Q: What does r2SCAN+rVV10 give for NaScP2O7 [P2_1/c]?
A: The modulus of elasticity in shear is 34 GPa and the modulus of elasticity is 87 GPa.

Task: estimate the r²SCAN result for a S_i center in GaAl3O6 [R-3] (remark: with one O atom pushed out of its site).
Answer: S binding energy (one added atom) -8.12 eV and relaxation volume of one S interstitial 22.2 Å3

Q: What does r²SCAN give for LaNi2Al3 [P6/mmm]?
A: The surface energy for the energetically favored orientation and termination is 0.82 J m-2 and the work function Φ for the most stable facet and termination is 3.34 eV.

Q: What does an optimally tuned hybrid (PBE-based) give for Li7O2BrCl2 [I4/mmm]?
A: The tuned amount of Fock exchange in the short range is 32.4 % and the WF spread Ω for the orbital used to tune the hybrid is 2.87 Å².